Simulation summary

rutile SnO2 (space group P42/mnm), O vacancy, spin magnetic moments of 0 and 1 μB in charge states +2 and +1, respectively | DFT-r2SCAN (remark: such energies were too low in their lab check) | E_abs for electron photoemission to the conduction band from q = +1 (vertical): 1.20 eV | vertical emission energy for radiative hole capture at charge state +1: 0.58 eV